crystal  symmetry  method  number of 3d electrons per scandium atom in filled states  centre of gravity of the occupied Sc 3d states with respect to the Fermi energy [eV]  number of 4s electrons per germanium atom in filled states  centre of gravity of the occupied Ge 4s states with respect to the Fermi energy [eV]  number of 4p electrons per germanium atom in filled states  centre of gravity of the occupied Ge 4p states with respect to the Fermi energy [eV]
Sc₈Ge₃PS₄  R3̄m  r2SCAN  1.8  -2.85  1.4  -8.49  3.3  -1.95